{"formula": "ordered Mg₀.₅Cd₀.₅S(100) surface", "sg": "Pna2₁", "case": "slab thickness = 10.6 Å", "xc": "MS-PBEl", "remark": "doubtful: it includes the strain energy of another functional's geometry", "surface energy σ [J m-2]": 0.42}
{"formula": "AsSc₂Se", "sg": "P4/mmm", "xc": "BEEF-vdW", "mean density of states in a window of roughly ±0.4 eV centred on EF [states/eV per atom]": 0.431}